According to r2SCAN, TiNi6Pt4ZnAl8 (P-6m2) has a net magnetic moment μ of 0.00 μ_B/atom.

At the r2SCAN level, rhombohedral KTlMgSnO4 (#161) shows a net magnetic moment μ of 0.00 μ_B/atom.

According to r2SCAN, monoclinic Cs2KB6O10Br (#8) has a net magnetic moment μ of 0.00 μ_B/atom.

According to r²SCAN+U, orthorhombic Cu2Ni2Mo3O12 (#62) has a net magnetic moment μ of 0.00 μ_B/atom.

At the r2SCAN level, BiAlO3 (Pcca) shows a net magnetic moment μ of 0.00 μ_B/atom.

At the r2SCAN level, cubic Sr4AlTi3O12 (#229) (remark: the magnetic order is undecided) shows a net magnetic moment μ of 0.05 μ_B/atom.

According to r2SCAN, hexagonal TaNiAs2 (#194) has a net magnetic moment μ of 0.00 μ_B/atom.

According to r2SCAN, tetragonal Cs2PdSi5Se4S8 (#140) has a net magnetic moment μ of 0.00 μ_B/atom.

According to HSE06+D3, tetragonal MgSnAs2 (#115) has a net magnetic moment μ of 0.00 μ_B/atom.

At the HSE06 level, rhombohedral BaNi4O8 (#166) shows a net magnetic moment μ of 0.00 μ_B/atom.

At the r2SCAN level, tetragonal Ca3TiO5 (#123) shows a net magnetic moment μ of 0.00 μ_B/atom.

At the HSE06 level, orthorhombic RhSn12Ge2AsO32 (#69) shows a net magnetic moment μ of 0.00 μ_B/atom.

At the HSEsol level, monoclinic Cs20BiAs3S16F8 (#8) shows a net magnetic moment μ of 0.00 μ_B/atom.

At the r²SCAN+rVV10 level, Ba2Sr(O2)3 (I4/mmm) shows a net magnetic moment μ of 0.00 μ_B/atom.

At the r2SCAN level, cubic Ba4Cd4Ge19 (#217) shows a net magnetic moment μ of 0.00 μ_B/atom.

At the r²SCAN+D4 level, trigonal Zn2NCl (#164) shows a net magnetic moment μ of 0.00 μ_B/atom.